First-principles data

GeF4 [C2/c]
functional: HSE06+D3
computed band gap: 8.31 eV